Calculated properties

[LAK on r²SCAN geometries] amorphous InGaZnO4 cooled from the melt at 270 K/ps, O atom (bonded to 2 In and 2 Zn; 2.84 Å from the defect) at an O vacancy (charge +2; the missing O was bonded to 2 Ga and 1 Zn; nearest metals Ga at 2.1 Å, Ga at 2.7 Å, Zn at 2.7 Å, Ga at 3.4 Å and Zn at 3.9 Å) (remark: such values missed their lab check; a learned potential made the glass): C_Q(¹⁷O) = 2.33 MHz